formula & symmetry & system & theory & result \\
\hline
Hf-Zr-Pb compound Hf2ZrPb & Cmcm & (010) surface plane & r²SCAN & surface energy 1.32 J/m2 \\
antiperovskite Y3AlC & - & - & r²SCAN & mean absorption of a small sphere in water from 400 to 700 nm 12.0 μm² per μm³ \\
Na3Nb4O12 (sodium niobium oxide) & P1 & - & r²SCAN & density 4.38 g/cm³; energy above competing phases 80 meV/atom; cohesive energy 5.94 eV/atom; states at Fermi level 0.19 per eV per atom \\
Zr6CN3 & R3 & gap: HSE06 & r2SCAN, with independent particles & thickness for an optical density of 3 at 193 nm 55 nm; film's refractive index n at 193 nm 1.89; film's extinction coefficient k at 193 nm 1.92 \\